DFT results

We ran r2SCAN shifted to the HSE06 gap on CaMn2As2 in I4/mmm and found that its n(E ⊥ c) at 589 nm is 3.75 and its refractive index at 589 nm for light polarized along c is 4.47.

When Mg4Pd2Sr in P4_2/mnm is calculated with DFT-r2SCAN, the imaginary dielectric function ε2 (interband only) at 0.5 eV is 50, the imaginary dielectric function ε2 (interband only) at 0.75 eV is 47, the imaginary dielectric function ε2 (interband only) at 1 eV is 30, the imaginary dielectric function ε2 (interband only) at 1.25 eV is 27, the imaginary dielectric function ε2 (interband only) at 1.5 eV is 19 and the imaginary dielectric function ε2 (interband only) at 2 eV is 9.9.

We ran r2SCAN+rVV10 on C24H28Co2 in P-1 and found that its C–H nearest-neighbor distance is 1.08 angstrom, its NN C–C separation is 1.42 angstrom and its Co–C nearest-neighbor distance is 1.99 angstrom.

When Ge2NaPt5 in Immm is calculated with DFT-r2SCAN, the average volume per atom is 17.1 Å³ per atom.

We ran DFT-r2SCAN on the Mössbauer hyperfine parameters of 237Np in Cs3F9K2Np in P-3m1 and found that its chemical isomer shift of neptunium with respect to NpAl2 is -7 mm/s.

We ran DFT-r2SCAN on Ag5BiSe6 in C2/m and found that its wavelength of the dip in reflectivity is 560 nm and its dip reflectance is 30 %.

We ran DFT-r2SCAN on khatyrkite (copper dialuminide) and found that its unscreened Drude ħω_p is 8.73 eV, its smallest principal Drude plasma energy ħω_p is 8.53 eV, its lowest plasmon energy is 16.52 eV, its plasmonic FOM (−Re ε/Im ε) at 633 nm is 0.22, its opaque-surface solar absorptance α_sol is 22 % and its T_vis of a 10 nm film is 11 %.

We ran DFT-r2SCAN on MnPt8Al2 in C2/m and found that its magnetic moment is 0.00 μB per atom.

When BaAg4Al in P-6m2 is calculated with DFT-r2SCAN, the imaginary dielectric function ε2 (interband only) at 0.5 eV is 31, the imaginary dielectric function ε2 (interband only) at 0.75 eV is 33, the imaginary dielectric function ε2 (interband only) at 1 eV is 31, the imaginary dielectric function ε2 (interband only) at 1.25 eV is 30, the imaginary dielectric function ε2 (interband only) at 1.5 eV is 21 and the imaginary dielectric function ε2 (interband only) at 2 eV is 8.3.

We ran DFT-r2SCAN on V6IrPt in Pm-3 (remark: metallic, and in good metals electrons carry most of the heat) and found that its Pugh ratio (K/G) is 2.04, its speed of sound (longitudinal) is 6.19 km/s, its transverse elastic wave velocity vt is 3.37 km/s, its average acoustic velocity is 3.76 km/s, its Debye temperature θD is 470 K and its κph,min is 1.3 W/mK.

When C2Cr4GeSn in P-6m2 is calculated with DFT-r2SCAN, the unscreened plasma frequency is 3.47 eV, the root-mean-square Fermi velocity is 3.52 ×10⁵ m/s, the ρ0λ product is 16.6 ×10⁻¹⁶ Ω m², the minimum plasma energy ħω_p is 1.31 eV, the largest principal plasma frequency is 4.15 eV and the figure of merit ρλ along the optimal transport axis is 11.6 ×10⁻¹⁶ Ω m².

We ran DFT-r2SCAN on CaMg2N4Tc in Pmn2_1 and found that its average volume per atom is 13.9 Å³ per atom.